Calculated properties

PBEsol+D3(BJ) gives MgZn2Se2Te [P3m1] (remark: doubtful: it includes the strain energy of another functional's geometry) an energy of formation of -0.59 eV/atom. DFT-r2SCAN predicts that monoclinic CuAu3Sb8 [C2/m] has an energy of formation of -0.01 eV/atom. DFT-PBEsol predicts that HfRuIr6 [P4/mmm] has an energy of formation of -0.34 eV/atom. PET-MAD-S 1.6+D3(BJ) (machine-learned potential) gives rhombohedral SrGeF6 [R-3m] an energy of formation of -3.38 eV/atom. PET-OMAD-S (machine-learned potential) predicts that orthorhombic Ta6Cu3Ag [Amm2] has an energy of formation of 0.08 eV/atom. DFT-r2SCAN gives tetragonal AuSb [I4/mmm] an energy of formation of 0.00 eV/atom. DFT-r2SCAN predicts that tetragonal AuLiCu2 [P4/mmm] has an energy of formation of -0.19 eV/atom. RPA@r2SCAN gives cubic Sr2AuSb [Fm-3m] an energy of formation of -1.04 eV/atom.